formula	symmetry	case	functional	remark	result	observed
ordered In$_{0.5}$Ga$_{0.5}$Sb	#156	-	GGA-PBE	-	lattice constant a 4.533 angstrom; c 7.476 angstrom; density ρ 5.344 g/cm3; mean distance to the closest neighbouring atom 2.745 angstrom; shortest In nearest-neighbour distance 2.823 angstrom; maximum first-shell bond length around indium 2.872 angstrom	-
SnTe$_{2}$	-	two-dimensional (2D) nanosheet	PW91	-	electronic density of states near the Fermi level (within about 0.2 eV) 0.520 states/eV per atom	-
AlB2	P6/mmm	+2.25% biaxial strain in the (10-10) plane, other dimensions held	WC	-	E(ε) − E(0) 12.45 meV per atom; average in-plane stress (σ$_{xx}$ + σ$_{yy}$)/2 (tensile > 0) 9.652 GPa	-
C$_{5}$GeSi$_{2}$	#8	+2% strain along the [100] axis, no transverse cell relaxation	MACE-MPA-0 (machine-learned potential)	-	E(ε) − E(0) 5.814 meV per atom; uniaxial stress σ (positive in tension) 9.438 GPa	-
AlLuSn	#74	-	revPBE	-	electronic density of states near the Fermi level (within about 0.2 eV) 0.426 states/eV per atom	-
La2MnAlO6	P4/mmm	-	GGA-PBEsol	doubtful	spin polarisation near the Fermi level -51.22 %	-
AlFePtRh	#47	-	LDA	doubtful: it includes the strain energy of another functional's geometry	ΔH$_{f}$ -0.51 eV per atom	-
TaNbSb2	Pc	-	PET-OMAD-S (machine-learned potential)	-	lowest Γ-point phonon frequency excluding acoustic modes (imaginary reported as negative) 70.05 cm⁻¹	-
Ga$_{3}$O$_{12}$Sc$_{3}$W	#146	-	GGA-PBEsol	-	volume 10.8 Å3/atom	-
Al$_{2}$COTi$_{4}$	#164	-	GGA-PBEsol	-	lattice constant a 2.989 angstrom; c 13.60 angstrom; density ρ 4.316 g/cm3; mean distance to the closest neighbouring atom 2.261 angstrom	-
N$_{3}$NbTi$_{2}$	#12	C2/m ordered phase, 44% dissimilar pairs	rev-vdW-DF2	doubtful: it includes the strain energy of another functional's geometry	ΔH$_{f}$ -1.71 eV per atom	-
NiAs-type AlP	#194	ε$_{biax}$ = +1% in the (0001) plane	GGA-PBEsol	-	average Fermi velocity 6.392 10⁵ m/s; average in-plane stress (σ$_{xx}$ + σ$_{yy}$)/2 (tensile > 0) 2.018 GPa	-
Al2SeS	P-3m1	-	PBE+D3(BJ)	-	lowest Γ-point phonon frequency excluding acoustic modes (imaginary reported as negative) 23.79 cm⁻¹	-
MgMnO$_{8}$Ti$_{4}$	#216	-	GGA-PBE	-	magnetization M 0.18 μB/atom	-
AlC$_{4}$SiTa$_{6}$	#187	-	GGA-PBEsol	-	electronic density of states near the Fermi level (within about 0.4 eV) 0.321 states/eV per atom	-
NiAs-type AlAs	#194	-	r²SCAN	-	electronic density of states near the Fermi level (within about 0.2 eV) 0.152 states/eV per atom; average Fermi velocity 7.068 10⁵ m/s; relative energy vs. the wurtzite polymorph 311.8 meV per atom	-
HfPd$_{2}$Si$_{4}$Ta	#6	ε$_{biax}$ = +2% in the (100) plane	TPSS	-	electronic density of states near the Fermi level (within about 0.2 eV) 0.307 states/eV per atom	-
In2Pb	Fm-3m	-	RPBE	doubtful	electronic density of states near the Fermi level (within about 0.2 eV) 0.272 states/eV per atom	-
HfMg$_{2}$O$_{6}$Si	#146	-	GGA-PBE	-	density ρ 5.676 g/cm3; mean distance to the closest neighbouring atom 1.896 angstrom; lattice constant a 5.102 angstrom; c 13.68 angstrom; average nearest-neighbor distance at the 6-coordinate Hf site 2.103 angstrom	-
tetragonal O$_{3}$W	#130	ε$_{biax}$ = +2.4% in the (001) plane	PBE0@PBE	-	theoretical bandgap 2.81 eV	O3W (P21/c): band gap 2.8 eV (n-type)
Li$_{3}$Pb	#225	lattice parameters set to Li$_{3}$Ga values	PBE+D3	-	bulk elastic modulus 51 GPa	-
Al$_{2}$As$_{5}$Ga$_{2}$In	#8	under uniaxial strain of -1% in the [010] direction	GGA-PBEsol	-	volume 24.3 Å3/atom	-
Al$_{2}$NbO$_{8}$Sb	#8	-	PBE0	-	theoretical minimum vertical band gap 5.838 eV	-
Pd4GeSi3	P21	-	PET-OMat-S (machine-learned potential)	-	volume 15.5 Å3/atom	-